Calculated properties

r2SCAN meta-GGA predicts that ZnAu2O4 (I41/amd) (remark: without LO-TO splitting) has a highest phonon wavenumber at q = 0 (without LO–TO splitting) of 709 cm^-1.

r2SCAN meta-GGA gives CaZnSnF6 (P312) (remark: has imaginary modes; without LO-TO splitting) a highest phonon wavenumber at q = 0 (without LO–TO splitting) of 418 cm^-1.

r2SCAN meta-GGA predicts that BaGeOF$_{4}$ (#57) (remark: without LO-TO splitting) has a highest phonon wavenumber at q = 0 (without LO–TO splitting) of 851 cm^-1.

r²SCAN+U gives MgMnF4 (C2/c) (remark: without LO-TO splitting) a highest phonon wavenumber at q = 0 (without LO–TO splitting) of 489 cm^-1.